Simulation summary

At the r²SCAN level, a Zn atom (neighbours O at 1.93, 1.97, 2.02 and 2.31 Å; nearest metal Ga at 2.87 Å; 1.96 Å from the defect) at an O vacancy (charge +1; the missing O was bonded to 2 Ga and 1 Zn; nearest metals Ga at 1.7 Å, Ga at 1.8 Å, Zn at 2.0 Å, Ga at 2.7 Å and Zn at 3.4 Å) in amorphous multicomponent oxide with In, Ga and Zn cations in a mole ratio of 1:3:2 (remark: not checked against measurements; a learned potential made the glass; the isotropic part lacks core polarization; this form is never the stable one in HSE06) shows an isotropic ⁶⁷Zn hyperfine coupling of 36.1 MHz, a principal ⁶⁷Zn hyperfine value (smallest in size) of 28.5 MHz, a principal ⁶⁷Zn hyperfine value (middle in size) of 28.7 MHz and a principal ⁶⁷Zn hyperfine value (largest in size) of 51.2 MHz. At the HSE06 on r2SCAN geometries level, a Zn atom (neighbours O at 1.91, 1.94, 2.00 and 2.13 Å; nearest metal Zn at 2.77 Å; 5.2 Å from the defect) at an O vacancy (charge +1; the missing O was bonded to 1 Ga and 3 Zn; nearest metals Ga at 1.9 Å, Zn at 2.5 Å, Zn at 2.6 Å, Zn at 2.7 Å and Ga at 3.6 Å) in amorphous Ga-Zn oxide (Ga:Zn = 1:1) (remark: not checked against measurements; a learned potential made the glass; the isotropic part lacks core polarization; this form is never the stable one in HSE06) shows an isotropic ⁶⁷Zn hyperfine coupling of 7.9 MHz, a principal ⁶⁷Zn hyperfine value (smallest in size) of 7.2 MHz, a principal ⁶⁷Zn hyperfine value (middle in size) of 7.4 MHz and a principal ⁶⁷Zn hyperfine value (largest in size) of 9.1 MHz. At the r²SCAN level, a Zn atom (neighbours O at 1.94, 1.96, 2.01 and 2.17 Å; H at 1.83 Å; nearest metal Zn at 2.67 Å; 1.83 Å from the defect) at interstitial H (charge 0; as H on metal; nearest metals Zn at 1.8 Å, Zn at 1.8 Å, Ga at 2.5 Å, Zn at 2.9 Å and Zn at 3.0 Å) in amorphous multicomponent oxide with In, Ga and Zn cations in a mole ratio of 1:1:2 (remark: a learned potential made the glass; the structure isn't a minimum in HSE06; the isotropic part lacks core polarization; this form is never the stable one in HSE06) shows an isotropic ⁶⁷Zn hyperfine coupling of -53.4 MHz, a principal ⁶⁷Zn hyperfine value (smallest in size) of -40.3 MHz, a principal ⁶⁷Zn hyperfine value (middle in size) of -53.4 MHz and a principal ⁶⁷Zn hyperfine value (largest in size) of -66.4 MHz. According to HSE06 on r2SCAN geometries, a Zn atom (neighbours O at 1.91, 1.91, 1.95 and 2.48 Å; nearest metal Ga at 3.02 Å; 4.51 Å from the defect) at an O vacancy (charge +1; the missing O was bonded to 3 Ga; nearest metals Ga at 1.7 Å, Ga at 1.8 Å, Ga at 2.3 Å, Ga at 3.4 Å and Ga at 3.4 Å) in non-crystalline Ga-Zn oxide of metal composition Ga:Zn = 5:1 (remark: not checked against measurements; a learned potential made the glass; the isotropic part lacks core polarization; this form is never the stable one in HSE06) has an isotropic ⁶⁷Zn hyperfine coupling of 10.8 MHz, a principal ⁶⁷Zn hyperfine value (smallest in size) of 9.7 MHz, a principal ⁶⁷Zn hyperfine value (middle in size) of 10.6 MHz and a principal ⁶⁷Zn hyperfine value (largest in size) of 12.0 MHz. According to LAK on r2SCAN geometries, a Zn atom (neighbours O at 1.93, 1.96 and 2.05 Å; nearest metal Ga at 2.48 Å; 2.25 Å from the defect) at an O vacancy (charge +1; the missing O was bonded to 1 In, 1 Ga and 2 Zn; nearest metals Ga at 1.9 Å, Zn at 2.2 Å, Zn at 2.2 Å, In at 2.4 Å and In at 3.5 Å) in amorphous multicomponent oxide with In, Ga and Zn cations in a mole ratio of 3:2:1 (remark: not checked against measurements; a learned potential made the glass; it may ionize in a larger cell; the isotropic part lacks core polarization; this form is never the stable one in HSE06) has an isotropic ⁶⁷Zn hyperfine coupling of 325 MHz, a principal ⁶⁷Zn hyperfine value (smallest in size) of 310 MHz, a principal ⁶⁷Zn hyperfine value (middle in size) of 313 MHz and a principal ⁶⁷Zn hyperfine value (largest in size) of 353 MHz. At the LAK on r2SCAN geometries level, a Zn atom (neighbours O at 1.87, 1.96, 2.02 and 2.05 Å; nearest metal Zn at 2.76 Å; 4.53 Å from the defect) at an O vacancy (charge +1; the missing O was bonded to 1 Ga and 3 Zn; nearest metals Zn at 1.6 Å, Zn at 1.9 Å, Zn at 2.2 Å, Ga at 3.2 Å and Zn at 3.2 Å) in non-crystalline Ga-Zn oxide of metal composition Ga:Zn = 1:2 (remark: not checked against measurements; a learned potential made the glass; the isotropic part lacks core polarization; this form is never the stable one in HSE06) shows an isotropic ⁶⁷Zn hyperfine coupling of 19.8 MHz, a principal ⁶⁷Zn hyperfine value (smallest in size) of 18.9 MHz, a principal ⁶⁷Zn hyperfine value (middle in size) of 19.2 MHz and a principal ⁶⁷Zn hyperfine value (largest in size) of 21.2 MHz. According to LAK on r2SCAN geometries, a Zn atom (neighbours O at 1.93, 1.96 and 1.97 Å; nearest metal In at 3.07 Å; 1.89 Å from the defect) at an O vacancy (charge +1; the missing O was bonded to 2 In and 3 Zn; nearest metals Zn at 1.9 Å, In at 2.2 Å, Zn at 2.4 Å, Zn at 2.6 Å and In at 2.6 Å) in non-crystalline In-Zn oxide of metal composition In:Zn = 1:1 (remark: not checked against measurements; a learned potential made the glass; it may ionize in a larger cell; the isotropic part lacks core polarization; this form is never the stable one in HSE06) has an isotropic ⁶⁷Zn hyperfine coupling of 129 MHz, a principal ⁶⁷Zn hyperfine value (smallest in size) of 118 MHz, a principal ⁶⁷Zn hyperfine value (middle in size) of 122 MHz and a principal ⁶⁷Zn hyperfine value (largest in size) of 146 MHz. According to HSE06 on r2SCAN geometries, a Zn atom (neighbours O at 1.89, 1.95, 2.07, 2.21 and 2.43 Å; H at 2.04 Å; nearest metal Ga at 2.81 Å; 2.04 Å from the defect) at interstitial H (charge 0; as H on metal; nearest metals Zn at 2.0 Å, Ga at 2.1 Å, Ga at 2.6 Å, Ga at 2.9 Å and Ga at 3.2 Å) in amorphous In-Ga-Zn oxide (In:Ga:Zn = 1:4:1) (remark: a learned potential made the glass; the isotropic part lacks core polarization; this form is never the stable one in HSE06) has an isotropic ⁶⁷Zn hyperfine coupling of -28.5 MHz, a principal ⁶⁷Zn hyperfine value (smallest in size) of -19.8 MHz, a principal ⁶⁷Zn hyperfine value (middle in size) of -29.3 MHz and a principal ⁶⁷Zn hyperfine value (largest in size) of -36.5 MHz.